Si dangling bond (backed by two N and one O) with added NH2 near the interface of Si4O5N2 on Si(001), depth in a-Si4O5N2 = 1.9 Å, relative to interface 1 by HISS (remark: one site in one model; the site was built around H, so may be tight; a lower structure may be missing; not checked against measurements) → passivation reaction energy (negative if exothermic) exchanging atoms with N2 molecules and H2 molecules (Fermi level at mid-gap of Si) -2.79 eV, passivation reaction energy (negative if exothermic) from NH3, releasing 1/2 H2 (Fermi level at mid-gap of Si) -1.56 eV
O vacancy decorated with NH near the interface of amorphous Al2O3 on amorphous InGaZnO4, depth in a-InGaZnO4 = 2.4 Å, relative to interface 1 by r²SCAN (remark: one site in one model; a nearby site is lower; a lower state of another sort isn't counted; a lower structure may be missing; not checked against measurements) → passivation reaction energy (negative if exothermic) exchanging atoms with N2 molecules and H2 molecules (Fermi level at mid-gap of amorphous InGaZnO4) 0.32 eV, passivation reaction energy (negative if exothermic) from NH3, releasing H2 (Fermi level at mid-gap of amorphous InGaZnO4) 1.31 eV
C dangling bond (backed by three Si) with added NH2 near the interface of SiO2 on the polar faces of 4H-SiC, 0.9 Å deep in 4H-SiC, interface 2, C-face (000-1) 4H-SiC/SiO2 by r²SCAN (remark: one site in one model; the site was built around H, so may be tight; a lower structure may be missing; not checked against measurements) → passivation reaction energy (negative if exothermic) exchanging atoms with N2 molecules and H2 molecules (Fermi level at mid-gap of 4H-SiC) -1.26 eV, passivation reaction energy (negative if exothermic) from NH3, releasing 1/2 H2 (Fermi level at mid-gap of 4H-SiC) -0.27 eV
Si dangling bond (backed by two Ge and one O) with added NH2 near the interface of HfO2/SiO2 on Si0.75Ge0.25(001) strained to Si, depth 0.4 Å in Si0.75Ge0.25, interface 4 = lower (001) Si0.75Ge0.25 face meeting SiO2 by HISS (remark: one site in one model; the site was built around H, so may be tight; a lower structure may be missing; not checked against measurements) → passivation reaction energy (negative if exothermic) exchanging atoms with N2 molecules and H2 molecules (Fermi level at mid-gap of Si0.75Ge0.25) -3.03 eV, passivation reaction energy (negative if exothermic) from NH3, releasing 1/2 H2 (Fermi level at mid-gap of Si0.75Ge0.25) -1.80 eV
Si(001)/SiO2 interface, Si dangling bond (backed by three Si, a model of the Pb1 centre) with added NH2 near the interface, z = 0.7 Å into Si, with z = 0 at interface 2 by HSE (remark: one site in one model; the site was built around H, so may be tight; a lower structure may be missing; not checked against measurements) → passivation reaction energy (negative if exothermic) exchanging atoms with N2 molecules and H2 molecules (Fermi level at mid-gap of Si) -2.21 eV, passivation reaction energy (negative if exothermic) from NH3, releasing 1/2 H2 (Fermi level at mid-gap of Si) -1.09 eV
O vacancy decorated with NH near the interface of amorphous HfO2 on amorphous In2O3, depth in a-HfO2 = 5.4 Å, relative to interface 1 by r²SCAN (remark: one site in one model; a nearby site is lower; a lower state of another sort isn't counted; a lower structure may be missing; the passivant doesn't stay bonded at the defect; includes a wider rearrangement of the stack; not checked against measurements) → passivation reaction energy (negative if exothermic) exchanging atoms with N2 molecules and H2 molecules (Fermi level at mid-gap of amorphous In2O3) 0.51 eV, passivation reaction energy (negative if exothermic) from NH3, releasing H2 (Fermi level at mid-gap of amorphous In2O3) 1.50 eV